Calculations on orthorhombic intermetallic Ag4AuZn3 (Pmm2) with r²SCAN yield a plasma energy ħω_p of 7.60 eV, a Fermi-surface rms average of v_F of 12.0 ×10⁵ m/s, a figure of merit ρ_0λ of 10.7 ×10⁻¹⁶ Ω m², an ω_p,min of 7.09 eV, a maximum plasma frequency of 8.31 eV and a ρ × λ (best axis) of 9.43 ×10⁻¹⁶ Ω m².
Calculations on monoclinic intermetallic Zr3Pd2Ga4 (C2/m) with r²SCAN yield a plasma energy ħω_p of 2.90 eV, a Fermi-surface rms average of v_F of 3.02 ×10⁵ m/s, a figure of merit ρ_0λ of 19.4 ×10⁻¹⁶ Ω m², an ω_p,min of 2.34 eV, a maximum plasma frequency of 3.76 eV and a ρ × λ (best axis) of 11.6 ×10⁻¹⁶ Ω m².
With r²SCAN, we obtain for hexagonal Hf3Zr3AlSb2 (hafnium zirconium aluminum antimonide) (P-62m) a plasma energy ħω_p of 2.12 eV, a Fermi-surface rms average of v_F of 3.80 ×10⁵ m/s, a figure of merit ρ_0λ of 42.4 ×10⁻¹⁶ Ω m², an ω_p,min of 1.47 eV, a maximum plasma frequency of 3.02 eV and a ρ × λ (best axis) of 21.1 ×10⁻¹⁶ Ω m².
With r²SCAN, we obtain for tetragonal intermetallic MgNi4Al3 (P4/mmm) a plasma energy ħω_p of 5.86 eV, a Fermi-surface rms average of v_F of 6.06 ×10⁵ m/s, a figure of merit ρ_0λ of 9.21 ×10⁻¹⁶ Ω m², an ω_p,min of 4.65 eV, a maximum plasma frequency of 6.38 eV and a ρ × λ (best axis) of 7.64 ×10⁻¹⁶ Ω m².
Calculations on La2Ni2Ag (P4/mbm) with r²SCAN yield a plasma energy ħω_p of 3.20 eV, a Fermi-surface rms average of v_F of 3.23 ×10⁵ m/s, a figure of merit ρ_0λ of 16.9 ×10⁻¹⁶ Ω m², an ω_p,min of 3.19 eV, a maximum plasma frequency of 3.20 eV and a ρ × λ (best axis) of 15.8 ×10⁻¹⁶ Ω m².
Calculations on monoclinic intermetallic CaIrZnAl (C2/m) with r²SCAN yield a plasma energy ħω_p of 3.99 eV, a Fermi-surface rms average of v_F of 4.95 ×10⁵ m/s, a figure of merit ρ_0λ of 17.2 ×10⁻¹⁶ Ω m², an ω_p,min of 2.05 eV, a maximum plasma frequency of 4.97 eV and a ρ × λ (best axis) of 10.6 ×10⁻¹⁶ Ω m².
Calculations on tetragonal intermetallic LaRhAl6 (P4/mmm) with r²SCAN yield a plasma energy ħω_p of 4.51 eV, a Fermi-surface rms average of v_F of 7.40 ×10⁵ m/s, a figure of merit ρ_0λ of 18.4 ×10⁻¹⁶ Ω m², an ω_p,min of 3.85 eV, a maximum plasma frequency of 4.81 eV and a ρ × λ (best axis) of 16.1 ×10⁻¹⁶ Ω m².
With r²SCAN, we obtain for La2RhAu (R-3m) a plasma energy ħω_p of 3.67 eV, a Fermi-surface rms average of v_F of 5.43 ×10⁵ m/s, a figure of merit ρ_0λ of 21.2 ×10⁻¹⁶ Ω m², an ω_p,min of 3.37 eV, a maximum plasma frequency of 4.20 eV and a ρ × λ (best axis) of 16.3 ×10⁻¹⁶ Ω m².